DFT results

crystal & space group & system & theory & remark & result \\
\hline
KNaTiO$_3$ & C2/c & +1.5% [010] uniaxial strain & PBE & doubtful & effective mass of electrons 3.86 m_e \\
LuPdIn & P$\bar{6}$2m & (0001) in-plane biaxial strain of +2%, no out-of-plane cell relaxation & PET-MAD-S 1.6 (machine-learned potential) & - & strain-induced change in total energy 10.10 meV atom⁻¹; mean biaxial stress (tension positive) 3.743 GPa \\
LuPb$_2$TaO$_6$ & R3 & - & PBEsol & - & V/N 15.2 Å³/atom \\
rhombohedral Ba$_2$BiTaO$_6$ & - & - & LDA & doubtful: it includes the strain energy of another functional's geometry & energy relative to the Amm2 phase -150.0 meV atom⁻¹ \\